Calculated properties

formula	symmetry	functional	remark	mixing energy relative to GaInN2 and GaAlN2 in the R-3m structure [meV/atom]
ordered Ga0.5Al0.125In0.375N	R-3m	PET-OMat-S+D3(BJ) (machine-learned potential)	doubtful: the cell and its end members may not have kept one structure	56.67